Calculated properties

monoclinic (P21/c) ZrO2 with Ce on 6.25% of the cation sites, with the dopants filling adjacent cation planes in turn, normal to the polar phase's c axis, stress-free, Zr30Ce2O64 cell; r2SCAN+rVV10; effective coordination number of Ce 6.8; mean bond length of Ce 2.253 Å; effective coordination number of Zr 6.7; mean bond length of Zr 2.146 Å; effective coordination number of O 3.4; mean bond length of O 2.151 Å
P21/c monoclinic HfO2 doped with Ce on 6.25% of cation sites, dopants filling adjacent cation planes in turn, planes normal to b of the polar phase, Hf30Ce2O64 supercell, cell shape and volume relaxed to zero stress; r2SCAN+rVV10; effective coordination number of Ce 6.7; mean bond length of Ce 2.252 Å; effective coordination number of Hf 6.7; mean bond length of Hf 2.129 Å; effective coordination number of O 3.4; mean bond length of O 2.136 Å